alpha-Al₂O₃ (R3̄c, no. 167), N–Zn complex (N_O–Zn_Al), charge -1, spin 1/2, about C1 symmetry, nucleus: Al with 5 O at 1.87 to 1.98 Å and 1 N at 1.88 Å, 1.88 Å from the atom with the most spin by hybrid DFT (HSE06) (remark: the isotropic part lacks core polarization) -> isotropic ²⁷Al HFCC -27.2 MHz, ²⁷Al anisotropic hyperfine constant b (A∥ = a + 2b) 1.32 MHz
w-AlN, Ca replacing Al, charge 0, spin 1/2, about Cs symmetry, nucleus: Al with 4 N at 1.86 to 1.90 Å, 1.9 Å from the atom with the most spin, mean of 2 alike by r²SCAN on HSE06 geometries (remark: the isotropic part lacks core polarization) -> isotropic ²⁷Al HFCC -25.8 MHz, ²⁷Al anisotropic hyperfine constant b (A∥ = a + 2b) 0.55 MHz